Calculations on the N<sub>O</sub>-N<sub>O</sub> complex in bixbyite In<sub>2</sub>O<sub>3</sub> (charge +2, spin 1, about C2 symmetry, nucleus: In with 5 O at 2.13 to 2.17 Å and 1 N at 2.43 Å, 2.43 Å from the atom with the most spin, mean of 2 alike) with DD-PBE0 on HSE06 geometries (remark: the isotropic part lacks core polarization) yield an isotropic part of the ¹¹⁵In hyperfine interaction of 114 MHz and an anisotropic ¹¹⁵In hyperfine interaction constant b (A∥ = a + 2b) of 9.81 MHz.
With PBEsol on HSE06 geometries, we obtain for W on In's site next to interstitial F in InGaZnO4 in P2/m (Ga and Zn ordered in rows, charge +1, spin 1/2, on the In site with 6 O at a mean 2.19 Å, about Cs symmetry, nucleus: In with 6 O at 2.14 to 2.24 Å, 3.31 Å from the atom with the most spin, mean of 2 alike) (remark: sensitive to the k-mesh; the isotropic part lacks core polarization) an isotropic part of the ¹¹⁵In hyperfine interaction of 965 MHz and an anisotropic ¹¹⁵In hyperfine interaction constant b (A∥ = a + 2b) of 7.15 MHz.
With r2SCAN on HSE06 geometries, we obtain for C on P's site next to a vacancy of P in zinc-blende InP in F-43m (charge +1, spin 1/2, about Cs symmetry, nucleus: In with 3 P at 2.53 to 2.54 Å, with the most spin) (remark: this charge is never the stable one; the isotropic part lacks core polarization; in a test radical the isotropic part was over 25% off the all-electron value) an isotropic part of the ¹¹⁵In hyperfine interaction of 556 MHz and an anisotropic ¹¹⁵In hyperfine interaction constant b (A∥ = a + 2b) of 75.9 MHz.